Simulation summary

formula & space group & method & remark & formation energy referenced to the Immm phases of Co₅Ga₆ and Co₅Al₆ [meV per atom] \\
\hline
Co₅Al₂Ga₄ & No. 44 & OFR2 & doubtful: it includes the strain energy of another functional's geometry & -8.039 \\